## gas-phase reaction HfI2 → HfI + I
a collision-limit estimate on ωB97M-V//PBE0-D3(BJ) results
remark: not checked against measurements; spin-contaminated; spin-orbit coupling is treated only roughly
maximum possible log10 k∞ at 200 °C, k∞ in s⁻¹: -23.5
maximum possible log10 k∞ at 300 °C, k∞ in s⁻¹: -16.5
maximum possible log10 k∞ at 400 °C, k∞ in s⁻¹: -11.5

## amorphous oxide with a metal composition of In:Ga:Zn = 5:1:3, O atom (neighbours Zn at 2.04 Å (which has 4 O), Zn at 2.05 Å (4 O), In at 2.11 Å (5 O), In at 2.16 Å (5 O); 2.51 Å from the defect) at an O vacancy holding two H (charge 0; as two H on metals; the missing O was bonded to 3 In and 1 Zn; nearest metals In at 2.0 Å, In at 2.5 Å, Zn at 2.5 Å, In at 2.7 Å and In at 2.8 Å)
HSE06 ΔSCF on r2SCAN geometries results
remark: not checked against measurements; a learned potential made the glass; includes a lasting rearrangement of the glass
O 1s binding energy relative to the average for oxygen in the defect-free film: 0.23 eV

## β-SiC, interstitial As, q = +1, S = 2/2, without phonon–carrier scattering, n<sub>def</sub> = 1×10²⁰ cm⁻³
HSE06 (partly with r2SCAN force constants) + T-matrix and Boltzmann transport results
remark: the same calculation in r2SCAN missed its lab check on dopants that give free carriers; the defect's scattering is probably a little low; leaves out scattering by the defect's spin or reorientation; rough, as a distortion around the defect is nearly unstable
average inverse relaxation time for phonon-defect scattering at 2 THz (force-constant change ΔK only): 1.8 ns⁻¹
average inverse relaxation time for phonon-defect scattering at 3 THz (force-constant change ΔK only): 22 ns⁻¹
average inverse relaxation time for phonon-defect scattering at 4 THz (force-constant change ΔK only): 290 ns⁻¹
average inverse relaxation time for phonon-defect scattering at 6 THz (force-constant change ΔK only): 170 ns⁻¹
average inverse relaxation time for phonon-defect scattering at 8 THz (force-constant change ΔK only): 200 ns⁻¹
average inverse relaxation time for phonon-defect scattering at 12 THz (force-constant change ΔK only): 120 ns⁻¹

## gaseous SiPhF2, name: difluoro(phenyl)silicon
B2GP-PLYP-D3(BJ)//ωB97X-D3(BJ) results
remark: not checked against measurements
vertical ionisation energy (VIE): 8.31 eV
adiabatic ionization potential: 7.03 eV
EA (vertical): 1.12 eV
electron affinity (adiabatic): 1.79 eV
anion VDE: 2.52 eV

## ferroelectric LiTaO<sub>3</sub> (space group R3c), Al dopant on a Li site
r²SCAN results
net atomic charge of Al from Bader analysis, defect charge state +2: 2.60 e

## In<sub>4</sub>AsP<sub>3</sub> (space group P-43m), interstitial F, ordered structure, atoms exchanged with the bulk elements
HSE06 results
remark: a lower state may be missing; not checked against measurements
midgap formation energy: -2.31 eV
ground-state defect charge for E<sub>F</sub> − E<sub>V</sub> = E<sub>g</sub>/2: -1 e
formation energy in the +1 charge state with the Fermi level at the valence band maximum: -2.12 eV
formation energy in the -1 charge state with the Fermi level at the valence band maximum: -1.74 eV

## wurtzite AlN (space group P63mc), vacancy of N next to interstitial H, charge +1, spin 1/2, about C1 symmetry, nucleus: Al with 4 N at 1.88 to 1.90 Å, 3.02 Å from the atom with the most spin
HSE06 results
remark: this charge is never the stable one; the isotropic part lacks core polarization
²⁷Al isotropic hyperfine coupling constant: 15.4 MHz
²⁷Al anisotropic hyperfine constant b (A∥ = a + 2b): 1.06 MHz

## splitting of Ir(C<sub>2</sub>H<sub>5</sub>)F<sub>5</sub>* into co-products IrF<sub>5</sub>* and C<sub>2</sub>H<sub>5</sub>* on the (111) face of iridium
r2SCAN+rVV10//rev-vdW-DF2 results
remark: the same calculation in rev-vdW-DF2 missed its lab check; only an estimate, as no saddle converged
activation barrier relative to the adsorbed reactant: 1.45 eV

## Si(100)-(2×1) surface with one NH<sub>2</sub> and one H per dimer (all NH<sub>2</sub> on the same side of the dimer row), etch step (*Si)2(*SiH)Si(NH2) + HF(g) + H2O(g) → (*Si)(*SiH)SiF(NH2) + *SiH + H2O(g) (HF breaking the Si-Si back bond, with H2O as the proton's relay), A<sub>cell</sub> = 1.18 nm²
HSE06-D3(BJ)//r2SCAN+rVV10 results
remark: not checked against measurements; a better way to the gas may need less
desorption energy of the gas-phase product: 0.34 eV

## Si_Al at the Σ5 (210)[001] STGB in L1₂ Al<sub>3</sub>Sc, A = 1.12 nm² per solute
PBEsol results
remark: not checked against measurements
solute binding energy at the most stable site relative to a substitutional site in bulk Al<sub>3</sub>Sc, negative if bound: -0.46 eV

## reaction Co(CO)<sub>2</sub>(NO)(NH<sub>3</sub>)(g) + e⁻ → Co(CO)<sub>2</sub>(NO)(g) + NH<sub>3</sub>⁺(g) + 2e⁻
PBE0-D3(BJ)//ωB97X-D3(BJ) results
remark: not checked against measurements
0 K thermochemical limit for the reaction: 10.99 eV

## TiBr<sub>2</sub> (space group P-3m1)
r2SCAN+rVV10//rev-vdW-DF2 results
remark: not checked against measurements; has imaginary modes; open d shells are described poorly without a U
harmonic formation enthalpy at 298 K relative to solid Ti and gaseous Br<sub>2</sub> at 1 bar: -1.479 eV/atom

## perovskite-type BaTiO<sub>3</sub> in which hafnium replaces 4 of the titanium atoms in 8 formula units, one quasi-random cell, stress-free, space group Cc, pseudocubic axes a ≤ b ≤ c, single domain at 0 K and fixed strain
r2SCAN+rVV10 with PBEsol's Born charges and ε∞ results
remark: this method missed its lab check; the cell is polar, so this may be a frozen ferroelectric's response
effective k value along c over ±1 MV/cm: 49.1
P(1 MV/cm) − P(0) along c in the stiffer sense: 4.10 μC cm⁻²
capacitive energy density on charging to 1 MV/cm along +c or −c, whichever is dielectrically stiffer: 1.99 J/cm³
induced polarization at 1 MV/cm in the softer direction along the c axis: 4.43 μC cm⁻²
energy stored per unit volume at 1 MV/cm with the field along c in the more easily polarised sense: 2.21 J/cm³

## amorphous oxide with a metal composition of In:Ga:Zn = 4:2:3, O atom (neighbours Zn at 2.09 Å (which has 4 O), In at 2.16 Å (5 O), In at 2.17 Å (6 O), In at 2.22 Å (5 O); 2.58 Å from the defect) at an O vacancy holding one H (charge +1; as H on metal; the missing O was bonded to 3 In and 1 Zn; nearest metals In at 2.1 Å, In at 2.3 Å, Zn at 2.4 Å, In at 2.7 Å and Zn at 3.1 Å)
LAK ΔSCF on r2SCAN geometries results
remark: not checked against measurements; a learned potential made the glass; without the cell's charged background, about 0.2 eV higher per unit of positive charge
O 1s binding energy relative to the average for oxygen in the defect-free film: -0.17 eV

## β-Si<sub>3</sub>N<sub>4</sub>(0001) (NH<sub>2</sub>: 6.0 nm⁻², NH: 6.0 nm⁻²), etch step (*N)2(*NH)SiF + HCl(g) + NH3(g) → (*N)2SiClF···*NH2 + NH3(g) (HCl adding across the Si-N back bond (to *NH), with NH3 as the proton's relay), A<sub>cell</sub> = 1.50 nm²
transition-state theory on HSE06-D3(BJ)//r2SCAN+rVV10 with a ωB97M-V cluster correction results
remark: r2SCAN+rVV10 missed its lab check on barriers; a higher saddle may lie on the way; the saddle covers only a later part of the step
log10 of the first-order rate constant (s⁻¹) for crossing the barrier from the path's starting structure at 25 °C: -30.0
log10 of the first-order rate constant (s⁻¹) for crossing the barrier from the path's starting structure at 250 °C: -11.8
log10 of the first-order rate constant (s⁻¹) for crossing the barrier from the path's starting structure at 600 °C: -2.0

## pristine Ru(0001), band of the skeletal bend at N bonded to two C and two Ru (mixed with the antisymmetric Ru-N stretch of N bonded to two C and two Ru; skeletal bend at Ru bonded to N and 9 Ru; the 2nd highest in wavenumber of 3 such; one mode per cell) at the reacting site before the step NMe2* + H* → HNMe2 (earlier: HNMe2 dissociates at a bond to H), 1.0 nm² per periodic cell
rev-vdW-DF2 results
remark: such values missed their lab check in r2SCAN+rVV10
harmonic vibrational frequency: 417 cm-1